First-principles data

crystal  symmetry  case  theory  strain-induced change in total energy [meV per atom]  σ (uniaxial, tension positive) [GPa]
zirconium sulfide (ZrS3)  P2_1/m, no. 11  uniaxially strained by +2.25% along [100], zero transverse strain  MACE-MPA-0+D3(BJ) (machine-learned potential)  3.558  2.333